Computed values

titanium molybdenum silicide TiMoSi4 (F222), point defect Nb_Mo, 1 in every 6 substituted
functional: rev-vdW-DF2
remark: doubtful: it includes the strain energy of another functional's geometry
substitution energy: -0.34 eV

Sn3GeO8 (Immm), point defect Bi_Sn (site 2 of 2), 1 in every 6 substituted
functional: PBE+D3(BJ)
remark: doubtful: it includes the strain energy of another functional's geometry
substitution energy: 2.81 eV

Mo4SSe7 (P3m1), point defect As_Se (site 7 of 7), 1 in every 21 substituted
functional: LDA
remark: doubtful: it includes the strain energy of another functional's geometry
substitution energy: 1.49 eV

GaTeCl, point defect Si_Ga in a sheet, 1 in every 12 substituted
functional: SevenNet-l3i5 (machine-learned potential)
substitution energy: 0.65 eV

TiS2 (titanium disulfide) (I4_1/amd), point defect Nb_Ti, 1 in every 8 substituted
functional: GGA-PBE
remark: doubtful: it includes the strain energy of another functional's geometry
substitution energy: 0.86 eV

MnS (manganese sulfide) (R-3m), point defect Cd_Mn, 1 in every 14 substituted
functional: SevenNet-l3i5 (machine-learned potential)
substitution energy: 0.47 eV

tin silicide Sn2Si3 (C2/m), point defect P_Sn (next to 1 Si and 3 Sn), 1 in every 12 substituted
functional: PET-MAD-S 1.6 (machine-learned potential)
substitution energy: -0.63 eV

TiSiC2 (P3m1), point defect Nb_Ti (site 2 of 3), 1 in every 12 substituted
functional: PET-OMat-S+D3(BJ) (machine-learned potential)
substitution energy: 0.59 eV